Simulation summary

reduced-density amorphous InGaZnO₄ (ρ = 5.24 g cm⁻³), O atom (bonded to 2 In and 1 Ga; 2.74 Å from the defect) at interstitial H (charge -1; as H on metal; nearest metals Zn at 1.6 Å, In at 2.0 Å, Ga at 2.9 Å, Ga at 3.1 Å and In at 3.3 Å) by r2SCAN (remark: not checked against measurements; a learned potential made the glass; usually not the lowest form at this charge; without the cell's charged background, about 0.2 eV higher per unit of positive charge; with the core hole its sign may differ) → initial-state oxygen 1s core-electron binding energy minus its mean value in the film without defects 0.01 eV, ΔEB(O 1s, initial state) with respect to the same site in the defect-free cell -0.26 eV